Calculated properties

optB88-vdW gives Al₂Ni₃Ca (P6/mmm, No. 191) a density of states within about 0.4 eV of the Fermi level of 0.442 states/eV per atom.